First-principles data

| compound | system | method | remark | result |
|---|---|---|---|---|
| elementary step CH3C(C)CCH3* + O* → CH3C(C)CCH2* + OH* on Ru(0001) | - | RPBE//rev-vdW-DF2 | not checked against measurements | reaction energy for separately adsorbed reactants and products 0.45 eV |
| the reaction CH3CO* + O* → CH2CO* + OH* on Mo(110) | - | optB88-vdW//rev-vdW-DF2 | not checked against measurements | reaction energy for separately adsorbed reactants and products 0.92 eV |
| elementary step NH3(ads) + Cl(ads) → NH2(ads) + HCl(ads) on CsCl-type RuSi(110) with Ru/Si termination | - | RPBE//rev-vdW-DF2 | not checked against measurements | reaction energy for separately adsorbed reactants and products 1.19 eV |
| scission of surface-bound W(CH3)Br into surface-bound WBr and CH3 on W(110) | - | RPBE//rev-vdW-DF2 | this method puts whole depositions too far uphill | reaction energy for separately adsorbed reactants and products 0.01 eV |
| clean Si0.75Ge0.25(001)-(2×1) with a_in-plane = a_Si (ε = −1.0%) | reaction AsH3(g) → AsH2* + H* (dissociative adsorption) at the two atoms of one dimer (bare Ge and bare Ge), 2.36 nm² cell | RPBE//r²SCAN+rVV10 | not checked against measurements; one random arrangement of the alloy | energy of reaction, from isolated reactants to product -1.05 eV |
| loss of one I atom from adsorbed SiI3CH3 to the surface, forming SiI2CH3* and I*, on Si-terminated MoSi2(112) in the tetragonal phase | - | r²SCAN+rVV10//rev-vdW-DF2 | not checked against measurements | reaction energy for separately adsorbed reactants and products -1.61 eV |
| amorphous SiO2 with 4.1 OH/nm² | reaction O-H* + Ti(NMe2)4 → O-Ti(NMe2)3* + HNMe2 (Ti(NMe2)4 = tetrakis(dimethylamido)titanium) at a full inhibitor layer of acetic acid (bound by AcOH + OH* → C2H3O2* + H2O; 3.4 per nm²), 1.45 nm² cell | r²SCAN+rVV10 | not checked against measurements; one patch of a glass that a learned potential made; the slab has a lower form | ΔE, separated reactants → adsorbed products -0.62 eV; overall reaction energy, separated reactants to separated products -0.48 eV |
| non-crystalline SiCN hydrogenated to 21 at.% H (cell formula Si46N32C26H28) | reaction Si-H + H2O → Si-OH + H2 of one molecule with one Si-H bond, at one 1.48 Å bond picked as typical, with the attacked Si bonded to 1 H, 1 N and 2 C, and the leaving H to 1 Si | PBE0-D3(BJ) on r²SCAN+rVV10 geometries | the same calculation in r2SCAN+rVV10 missed its lab check on reaction energies; the glass is a bond-switching model; this glass's gap and easiest reactions may be those of defects | E(reacted glass) + E(gas-phase by-product) − E(pristine glass) − E(gas-phase reactant) -0.70 eV |
| surface reaction NH(ads) → H(ads) + N(ads) on Al/Co-terminated CoAl(110) | - | optB88-vdW//rev-vdW-DF2 | not checked against measurements | reaction energy for separately adsorbed reactants and products -0.12 eV |
| CH3CCH* -> CH2CCH* + H* on PtSi(011) with Si termination, in the b < a < c setting | - | RPBE//rev-vdW-DF2 | not checked against measurements | reaction energy for separately adsorbed reactants and products 0.44 eV |
| reaction Ir(hfac)* + O* → Ir(CF3C(O)CC(CF3)O)* + OH* on Ir(111) | hfac: hexafluoroacetylacetonate | RPBE//rev-vdW-DF2 | this method puts whole depositions too far uphill | reaction energy for separately adsorbed reactants and products 1.56 eV |
| surface reaction Ti(CH3C(CH2)CH3)Cl3(ads) → TiCl3(ads) + CH3C(CH2)CH3(ads) on Al-terminated Al3Ti(110) | - | RPBE//rev-vdW-DF2 | this method puts whole depositions too far uphill | reaction energy for separately adsorbed reactants and products -0.29 eV |
| reaction Ti(CH3)Cl3* + Si* → Ti(CH3)Cl2* + SiCl* on Si-terminated C49-TiSi2(021) (axes a < c < b) | - | optB88-vdW//rev-vdW-DF2 | this method puts whole depositions too far uphill; the surface itself rearranges | reaction energy for separately adsorbed reactants and products -1.05 eV |
| bare (001) surface of monoclinic HfO2 | etch step (*Cl)3(*O)(*OH)HfCl → the surface without it + HfCl4(g) (HfCl4 leaving; once the site has reacted with 4 HCl), 1.06 nm² cell | rev-vdW-DF2//r²SCAN+rVV10 | not checked against measurements; it's only for a move to another site; the surface is metastable, as it has a lower form | ΔE to the adsorbed final state, prior to desorption -1.09 eV |
| reaction CHC* → CH* + C* on Co/Si-terminated CoSi(100) precovered with 12.8 Si per nm² | 1.17 nm² cell | rev-vdW-DF2 | not checked against measurements; the surface itself rearranges; the products may have a lower form, or attract | reaction energy for separately adsorbed reactants and products 0.57 eV |
| RhCl(CO)2* + AlH2* → Rh(CO)2* + AlH2Cl* on Rh(111) | - | r²SCAN+rVV10//rev-vdW-DF2 | this method puts whole depositions too far uphill; a bond is so stretched that an adsorbate may be little more than its pieces; the slab's lower magnetic state isn't used | reaction energy for separately adsorbed reactants and products -0.95 eV |